Relaxed structures from a DFT study of the gas-phase ligand exchange Al(CH3CH(CH3)O)(CH3)2 + GeH4 → AlH(CH3)2 + GeH3OCH(CH3)2

They can include metastable forms and fragments. Learned potentials proposed many of the starting structures.

The products' complex (1 Al, 5 C, 1 Ge, 17 H and 1 O atoms, singlet), relaxed in ωB97X-D3(BJ):
25
pbc="F F F"
Al 0.882 0.526 -1.162
C -0.595 1.763 -1.583
H -0.919 2.383 -0.728
H -1.488 1.246 -1.976
H -0.272 2.469 -2.37
C 2.499 1.246 -0.3
H 2.284 2.018 0.459
H 3.156 1.718 -1.053
H 3.1 0.459 0.19
C -2.083 -0.509 0.873
H -2.464 -1.38 0.317
H -2.676 -0.413 1.795
H -2.235 0.39 0.259
C -0.609 -0.676 1.214
H -0.47 -1.595 1.808
C -0.032 0.501 1.981
H -0.556 0.606 2.944
H -0.159 1.438 1.418
H 1.04 0.354 2.177
O 0.162 -0.855 -0.005
Ge 0.103 -2.466 -0.885
H -0.54 -3.358 0.199
H 1.531 -2.91 -1.174
H 1.156 -0.6 -2.301
H -0.816 -2.355 -2.098
